compound; symmetry; system; functional; result
Ru₄CoPt₃Al₈; I4/mmm; -; DFT (r2SCAN); formation energy -0.95 eV/atom
Rh₃Ni₇; C2/m; biaxially strained by +2% in the (100) plane; MACE-MPA-0 (machine-learned potential); volume 12.4 Å³/atom
GaBN₂; P3m1; -; r²SCAN+rVV10; volume 12.1 Å³/atom
KHI₂; R-3m; -; PET-OMat-S+D3(BJ) (machine-learned potential); lowest optical phonon at the zone centre (negative if imaginary) 41.73 cm⁻¹